First-principles data

formula; symmetry; case; theory; remark; result
Zr2Co; I4/mmm; -; PBEsol; -; "second-order elastic constant C12 100.7 GPa; second-order elastic constant C13 94.93 GPa; second-order elastic constant C33 170.4 GPa; second-order elastic constant C44 43.17 GPa; largest single-site spin moment (m_max) 0.529 μB; Poisson's ratio from the Hill-averaged bulk and shear moduli 0.348"
Cd2MnI5Cl; Cm; -3% [100] uniaxial strain; HSE06; -; largest single-site spin moment (m_max) 4.571 μB
TlK4CuO2S; P4/mmm; -; MS-B86bl; doubtful; direction-averaged hole mass mh (harmonic mean) 4.641 m_e
Ca2Cu3Sn; R-3m; -; r²SCAN; -; ρ0 × λ (∥ c) 11.05 10⁻¹⁶ Ω m²
TiNbC2; R-3m; -; MS2; -; "electronic density of states near the Fermi level (within about 0.2 eV) 0.306 states/eV per atom; mean Fermi velocity ⟨vF⟩ 6.448 10⁵ m/s"
Y2C3N6; C2/m; -; PET-OMAD-S (machine-learned potential); -; E_form -0.88 eV atom⁻¹
TeAsCl; P63mc; -; HSE06+D3; without LO-TO splitting; top zone-centre optical mode 269 cm-1
carbon; Fd-3m; -1.2% (110) biaxial strain; PET-OMAD-S (machine-learned potential); -; "E_strained − E_unstrained 6.012 meV atom⁻¹; half-trace of the in-plane stress tensor (compression negative) -14.68 GPa"
CdHgZn2Se4; R3m; -; EV93; -; theoretical Eg (direct) 0.684 eV
V2PdN; R3m; -; HSE06; -; volume per atom 11.3 Å³ per atom
VSn3; I4/mmm; -; PBEsol; doubtful: the cell is unstable against strain in DFT; "second-order elastic constant C11 60.16 GPa; second-order elastic constant C12 77.65 GPa; second-order elastic constant C13 58.11 GPa; second-order elastic constant C33 90.09 GPa; second-order elastic constant C44 15.89 GPa"
Rb2K2Na4Se3S; I4mm; -; PBEsol; -; "Hill shear modulus 11.23 GPa; Young's modulus E in the Hill approximation 28.83 GPa; ω_max(Γ) of the simulation cell 222.2 cm-1; alloy formation enthalpy from the P4mm parent compounds RbKNa2Se2 and RbKNa2S2 3.384 meV atom⁻¹; Poisson's ratio from the Hill-averaged bulk and shear moduli 0.283; longitudinal acoustic velocity (polycrystalline average) 3.552 km s⁻¹"
In2Al4N3As3; P3m1; -; r²SCAN; without LO-TO splitting; top zone-centre optical mode 694 cm-1
HgZn3SeTe3; Pmm2; -; WC; -; theoretical Eg 0.19 eV
ordered Si0.75Sn0.25; C2/m; -; PBEsol; -; "crystal density 3.633 g/cm3; mean nearest-neighbour distance 2.411 Å; lattice parameter a 14.91 Å; unit-cell edge length b 4.021 Å; lattice constant c 6.942 Å; lattice parameter β (conventional cell) 117.0 degrees"
Ga2AlAs3; I-4m2; +2% biaxial strain in the (001) plane, other dimensions held; GFN1-xTB (tight binding); -; "E_strained − E_unstrained 6.825 meV atom⁻¹; half-trace of the in-plane stress tensor (compression negative) 2.247 GPa"
CsRb4I5; Immm; -; PET-OMAD-S (machine-learned potential); -; volume per atom 50.0 Å³ per atom
ZrNbMoCu; F-43m; -; optB88-vdW; -; volume per atom 17.1 Å³ per atom
CaAg3Si2; P6/mmm; cell parameters taken from CaAg3Ga2; PBEsol; -; "mean nearest-neighbour distance 2.768 Å; average nearest-neighbor distance at the 6-coordinate Si site 2.673 Å"
AlSiCN; P3m1; -2.4% [11-20] uniaxial strain; r²SCAN; -; average transverse strain 0.427 %
La2Rh4NiPdB2; I4/mmm; -; r²SCAN; -; E_form -0.69 eV atom⁻¹
Cd5HgZn2Se8; P3m1; -; PBEsol; -; "second-order elastic constant C33 94.42 GPa; second-order elastic constant C44 13.95 GPa; Poisson's ratio from the Hill-averaged bulk and shear moduli 0.361; longitudinal acoustic velocity (polycrystalline average) 3.575 km s⁻¹; S-wave velocity of the polycrystalline material 1.666 km s⁻¹; θD from the mean sound velocity 186.7 K"
ordered Sr2Se0.5S2.5; Cm; -; r2SCAN+D3(BJ)-ATM; -; static k value 17.7
AgCu2Al; I-4m2; -; OFR2; -; "electronic density of states near the Fermi level (within about 0.2 eV) 0.313 states/eV per atom; mean Fermi velocity ⟨vF⟩ 9.867 10⁵ m/s"